Calculated properties

| crystal | space group | functional | valence band maximum below the vacuum level [eV] |
|---|---|---|---|
| (0001)-oriented CaZnPbAs$_{2}$ surface | R-3m | r2SCAN+rVV10 | 3.76 |
| (110)-oriented Al$_{2}$GeSe surface | Pna2$_{1}$ | DFT-r2SCAN | 4.69 |
| (001)-oriented Cu$_{2}$CdSiS$_{4}$ surface | P2$_{1}$/m | r2SCAN+rVV10 | 5.31 |
| (121)-oriented CaLaGaO$_{4}$ surface | Pnma | DFT-r2SCAN | 5.45 |